First-principles data

tetragonal Br5InTl4 (I4/m)
functional: DFT (PBEsol)
calculated E_g (direct): 1.484 eV

tetragonal magnesium acetylide (MgC2) (P4_2/mnm), (110) slab, 5.5 Å film
functional: DFT (r2SCAN)
calculated E_g (direct): 3.503 eV

trigonal S2TeZn3 (P3m1)
functional: TASK
calculated E_g (direct): 1.635 eV

K2CdSnS4 (C2), (100) surface, 10.6 Å film
functional: HISS
calculated E_g (direct): 3.407 eV